DFT results

When lithium samarium iridium oxide (LiSm2IrO6) (P2_1/c) is calculated with r²SCAN (remark: 4f moments left out), the maximum local moment m_max is 0.80 μB, the saturation magnetisation μ_0M_s is 0.00 T and the energy change from FM to the most stable non-FM ordering is -6 meV per magnetic atom. We ran r²SCAN on intermetallic MgZrFe4 (F-43m) and found that its maximum local moment m_max is 2.51 μB, its saturation magnetisation μ_0M_s is 1.07 T, its absolute value of the spin polarization at E_F is 70 % and its energy change from FM to the most stable non-FM ordering is 65 meV per magnetic atom. We ran r2SCAN+U on Mg4VO5 (P-3m1) and found that its maximum local moment m_max is 2.18 μB, its saturation magnetisation μ_0M_s is 0.00 T and its energy change from FM to the most stable non-FM ordering is -315 meV per magnetic atom. We ran r²SCAN on erbium cobalt boride (ErCoB2) (Pnma) (remark: 4f moments left out) and found that its maximum local moment m_max is 0.60 μB, its saturation magnetisation μ_0M_s is 0.00 T and its energy change from FM to the most stable non-FM ordering is -5 meV per magnetic atom. We ran r2SCANh on Cu3Na6O12SnTi2 (C2/m) (remark: the magnetic order is undecided) and found that its maximum local moment m_max is 0.71 μB and its saturation magnetisation μ_0M_s is 0.00 T. When yttrium aluminum molybdenum oxide (Y2AlMoO6) (P2_1/c) is calculated with r2SCAN+U, the maximum local moment m_max is 1.70 μB, the saturation magnetisation μ_0M_s is 0.00 T and the energy change from FM to the most stable non-FM ordering is -1 meV per magnetic atom. We ran r2SCAN+D4 on scandium hafnium carbide (Sc2HfC2) (P-3m1) (remark: the magnetic order is undecided) and found that its maximum local moment m_max is 0.04 μB, its saturation magnetisation μ_0M_s is 0.05 T and its absolute value of the spin polarization at E_F is 34 %. When intermetallic MnPd6Tl (I4mm) is calculated with r²SCAN (remark: the magnetic order is undecided), the maximum local moment m_max is 4.22 μB, the saturation magnetisation μ_0M_s is 0.47 T, the absolute value of the spin polarization at E_F is 47 % and the energy change from FM to the most stable non-FM ordering is -1 meV per magnetic atom.